Calculated properties

orthorhombic BaMgCdGe2 (space group F222) by PBEsol+D3 (remark: doubtful: it includes the strain energy of another functional's geometry) => alloy formation enthalpy from the I4/mmm parent compounds BaMg2Ge2 and BaCd2Ge2 -14.52 meV atom⁻¹